Calculated properties

| Formula | Symmetry | System | Method | Remark | Result |
|---|---|---|---|---|---|
| Ag4LiZn4 | I4/mmm | - | DFT-r2SCAN | - | bulk modulus B0 90 GPa |
| Mo3S4Se2 | Cm | +1.5% biaxial strain in the (001) plane | r2SCAN+D3(BJ) | doubtful | electron effective mass m* 0.69 m0 |
| Ba3Pb2Sn2Zn2 | Cm | - | DFT-r2SCAN | - | cell volume per atom 33.8 Å³/atom |
| AuBa2ScSe6 | Fm-3m | - | MACE-MPA-0 (machine-learned potential) | - | C11 73.76 GPa; C12 30.35 GPa; C44 -3.96 GPa |
| C2OsU2 | I4/mmm | +1.2% biaxial strain in the (001) plane | DFT-r2SCAN | doubtful | frequency of the lowest Γ-point optical mode (negative values denote imaginary frequencies) 94.44 cm-1 |
| Ag2Cd2GaIn | Pm | +1.2% biaxial strain in the (001) plane | r2SCAN+D3(BJ)-ATM | - | computed band gap Eg 0.00 eV |
| rhombohedral BaBiO3 | - | -3% uniaxial strain along [0001] | DFT-PBEsol | - | energy relative to the unstrained structure 6.118 meV/atom; uniaxial stress σ (positive in tension) -3.889 GPa |
| Cd5SSeTe3 | Cm | +4.5% biaxial strain in the (001) plane, other dimensions held | DFT-HSE06 | - | average distance from each atom to its closest neighbor 2.761 Å; minimum first-shell coordination distance d_min of Cd 2.620 Å; distance from cadmium to the furthest atom in its first coordination sphere 2.960 Å |
| TaNbAs2 | Imm2 | +1.2% biaxial strain in the (001) plane | DFT-PBEsol | without LO-TO splitting | highest Γ-point phonon frequency 268 cm-1 |
| Al2NiTi | P4/mmm | - | DFT-PBEsol | - | enthalpy of formation -0.56 eV/atom |
| CoNi2Pb | P4/mmm | - | DFT (LDA) | - | DOS near EF (about ±0.2 eV) 1.151 states/eV per atom; average band velocity magnitude at EF 1.571 10⁵ m/s; spin polarisation of the electronic states near the Fermi level -67.77 %; largest on-site spin moment 0.813 Bohr magnetons |
| AsGa4NP2 | P3m1 | P3m1 order with 40% unlike pairs | rMS-RPBEl | doubtful: it includes the strain energy of another functional's geometry | E − E(P3m1 order, 20% unlike pairs) -1.005 meV/atom |